DFT results

According to HSE12s, the La-Pt-Ni-Al compound La$_2$Pt$_3$NiAl$_4$ (space group P$\bar{4}$m2, #115) has a near-Fermi-level density of states (DOS, window half-width ≈ 0.4 eV) of 0.597 states/eV per atom.
According to vdW-DF3-opt1, the (10$\bar{1}$1) surface of Rh-Al compound Rh$_3$Al$_4$ (space group R$\bar{3}$m, #166) (10.7 Å film) (remark: doubtful: it includes the strain energy of another functional's geometry) has an E$_{surf}$ of 2.07 J/m².
According to PBEsol+DMFT, the Ti-Ru-Al compound Ti$_6$Ru$_7$Al$_{16}$ (space group Fm$\bar{3}$m, #225) has a highest long-lived on-site d-electron moment in the paramagnetic (PM) phase of 0.274 μB and a largest instantaneous d-shell magnetic moment of 1.659 μB.
At the DFT-HSE06 level, the (100) surface of Nb-Pd compound NbPd (space group C2/m, #12) (18.1 Å film) (remark: doubtful: it includes the strain energy of another functional's geometry) shows an E$_{surf}$ of 1.95 J/m².
At the r2SCAN+rVV10 level, the mercury zinc sulfide HgZn$_3$S$_4$ (space group Pmn2$_1$, #31) shows a theoretical width of the largest electronic gap close to E$_F$ of 1.750 eV and a theoretical HOMO-LUMO energy gap ΔE$_{HL}$ of 1.750 eV.
According to DFT-HSE06, Vac$_\text{Zn}$[0] in Y-Zr-Zn compound YZr$_2$Zn (space group P4mm, #99) (32-atom cell) has a near-Fermi-level density of states (DOS, window half-width ≈ 0.4 eV) of 0.814 states/eV per atom.
According to DFT-r2SCAN, the (101) surface of Ta3Mo2Fe (space group P4/mmm) (9.0 Å film) has an average nearest-neighbour interatomic distance of 2.641 Å, a separation of the film's two opposite outermost atomic planes of 7.723 Å and a shortest nearest-neighbor distance of 2.559 Å.
According to DFT-PBEsol, BaSnS3 (space group Pnma) has a ΔE$_f$ of -1.14 eV per atom.
At the PBEsol+D3(BJ) level, I substituting for Se in NaAlSe2 (space group C2/c) (1 in 16) (remark: doubtful: the moment doesn't fit the electron count, so bands are partly filled on this k-mesh) shows a net spin magnetic moment per cell of 0.889 μB and a maximum atom-resolved spin moment of 0.183 μB.
According to BLYP, the (100) surface of PdCu3 (space group I4/mmm) (3.7 Å film) (remark: doubtful: the k-mesh, or the interpolation on it, may be too coarse) has a vacuum work function of 4.49 eV.
According to DSH, a neutral K vacancy in RbKAgP (space group P21/m) (32-atom cell) has a net spin magnetic moment per cell of 1 μB and a maximum atom-resolved spin moment of 0.168 μB.
At the DFT-PBEsol level, the (110) surface of Li2SiO3 (space group Cmc21) (9.3 Å film) shows an electron affinity of 1.49 eV.
At the HISS+SOC level, the (001) surface of GaNbO4 (space group P2/c) (9.9 Å film) (remark: doubtful: it includes the strain energy of another functional's geometry) shows an E$_{surf}$ of 1.42 J/m².
According to DFT-r2SCAN, Si$_\text{Sb}$ (next to 3 Ga and 1 In) in indium gallium antimonide InGa$_5$Sb$_6$ (space group P2, #3) (1 in 12) has a theoretical width of the largest electronic gap close to E$_F$ of 0.400 eV and a theoretical HOMO-LUMO energy gap ΔE$_{HL}$ of 0.000 eV.
According to DFT-PBEsol, a (010) film of MnIr5 (about 11 Å thick, with Rh for the outermost Ir) has an average nearest-neighbour interatomic distance of 2.608 Å, a thickness excluding van der Waals radii of 9.195 Å and a substituent–host nearest-neighbor distance in the film of 2.583 Å.
At the MACE-MPA-0 (machine-learned potential) level, the hafnium zirconium titanium nitride Hf$_3$Zr$_2$Ti$_2$N$_7$ (space group C2/m, #12) shows a V/N of 11.3 Å³ per atom.
According to AK13, Mn$_\text{i}$[0] in MnBaS$_2$O$_8$ (space group R$\bar{3}$, #148) (36-atom cell) has a net spin magnetic moment per cell of 20 μB and a maximum atom-resolved spin moment of 4.697 μB.
At the DFT-HSE06 level, a (001) slab of platinum copper antimonide Pt$_6$Cu$_5$Sb (about 12 Å thick (on the ordered crystal's own axes), with Ni for the outermost Cu) shows a near-Fermi-level density of states (DOS, window half-width ≈ 0.2 eV) of 0.315 states/eV per atom, a degree of spin polarisation around E$_F$ of 1.66 % and a maximum atom-resolved spin moment of 1.462 μB.
At the r2SCAN0 level, Al$_2$InAs$_2$Sb (space group P3m1, #156) shows a theoretical width of the largest electronic gap close to E$_F$ of 0.993 eV and a theoretical HOMO-LUMO energy gap ΔE$_{HL}$ of 0.993 eV.
At the SCAN+rVV10 level, a 2D sheet of hafnium selenide HfSe$_2$ (space group R$\bar{3}$m, #166) (2 layers) shows an electron affinity of 5.03 eV.
According to PBEsol+DMFT, Vac$_\text{Au}$[0] (next to 5 Au and 5 Mn) in Mn-Au-Al compound Mn$_2$Au$_3$Al (space group P4mm, #99) (24-atom cell) has a highest long-lived on-site d-electron moment in the paramagnetic (PM) phase of 3.924 μB and a largest instantaneous d-shell magnetic moment of 3.999 μB.
At the optB88-vdW level, Vac$_\text{Zn}$[0] in magnesium cadmium zinc oxide Mg$_3$CdZn$_2$O$_6$ (space group C222, #21) (48-atom cell) shows a net spin magnetic moment per cell of 2 μB and a maximum atom-resolved spin moment of 0.347 μB.
According to DFT-PBEsol, Co2Pt2Ni5 (space group C2/m) has a lowest zone-center optical phonon frequency (negative if imaginary) of 118.5 cm⁻¹.
At the DFT-PBEsol level, CuNaP$_6$O$_{16}$ (space group C2/m, #12) shows a V/N of 11.9 Å³ per atom.